DFT results

We ran r2SCAN shifted to the HSE06 gap on yttrium metaborate (YB3O6) (space group Pca21, No. 29) and found that its direct absorption onset at α = 1 μm⁻¹ is 7.39 eV, its calculated absorption onset energy minus bandgap is 0.17 eV, its direct absorption onset at α = 10 μm⁻¹ is 7.69 eV, its absorption coefficient at 589 nm from direct transitions is 0.00 per μm and its ideal solar cell efficiency for a 0.5 μm thick absorber with direct absorption only is 0.0 %.
When Ho5Sb3 (space group P63/mcm) is calculated with r2SCAN+rVV10, the single-crystal elastic constant C11 is 146 GPa, the single-crystal elastic constant C12 is 64.4 GPa, the single-crystal elastic constant C13 is 35.0 GPa, the single-crystal elastic constant C33 is 133 GPa and the single-crystal elastic constant C44 is 41.0 GPa.